Calculated properties

| compound | case | functional | E_kin,⊥(MoCl) at t = 177.6 fs [eV] | E_kin,⊥(MoCl) at t = 226.72 fs [eV] |
|---|---|---|---|---|
| (100)-oriented molybdenum with 2.5 × 10¹⁴ chlorine atoms/cm² added to its bare surface | recoil ejection of MoCl from the surface, recoil of 8.093 eV along the outward normal given to the entire MoCl group with the ligands it shares with neighbours, 9 Mo–Mo and 1 Cl–Mo surface bonds, Mo 2.12 Å beneath the top atom, cell area 0.79 nm², 0 K, one trajectory | r2SCAN molecular dynamics | 0.81 | 0.51 |